Computed values

## YIrSb (Pnma)
r2SCAN results
reflectivity at 450 nm: 40 %
reflectivity at 550 nm: 39 %
reflectivity at 633 nm: 42 %
reflectivity at 650 nm: 44 %

## In₂Au₈Ca (C2/m, #12)
r2SCAN results
mean Ca Bader volume: 11.7 Å3
mean Au Bader volume: 20.7 Å3
mean In Bader volume: 16.1 Å3